Calculated properties

Compound; Space group; Functional; Result
ZrBrClI2; C2; HSE06+D3; "avg. NN distance (Br) 2.474 angstrom; avg. NN distance (Cl) 2.323 angstrom"
Pd2K4H6BrCl; Imm2; hybrid DFT (HSE06); avg. NN distance (Br) 2.600 angstrom
CsPbInBrCl5; P1; DFT-PBEsol; avg. NN distance (Br) 2.686 angstrom
K2TeIBr3; Fmm2; hybrid DFT (HSE06); avg. NN distance (Br) 2.755 angstrom